First-principles data

When vacancy-mediated Hf diffusion in Ru₂Al₃ (#139) (starting from Hf on Ru's site and a vacancy of Ru, whose lowest pair has Hf moved to Al's site, rich limits set by the pure elements or spontaneous vacancies, ignoring other compounds) is calculated with PBEsol on r2SCAN geometries (remark: the same calculation in r2SCAN missed its lab check; an upper bound; diffusion in real samples may be far faster), the activation energy of diffusion with equilibrium vacancies, Ru-rich is 5.30 eV and the activation energy of diffusion with equilibrium vacancies, Al-rich is 3.63 eV.